When an O atom (bonded to 3 In and 1 Zn; 2.97 Å from the defect) at an O vacancy (charge 0; the missing O was bonded to 3 In and 1 Zn; nearest metals In at 2.0 Å, In at 2.1 Å, In at 2.5 Å, Zn at 2.8 Å and In at 3.0 Å) in amorphous indium zinc oxide with an atomic In:Zn ratio of 2:1 is calculated with HSE06 on r²SCAN geometries (remark: such values missed their lab check; a learned potential made the glass; it may ionize in a larger cell; the sign means little, as η is near 1), the quadrupole coupling C_Q of ¹⁷O is 2.92 MHz.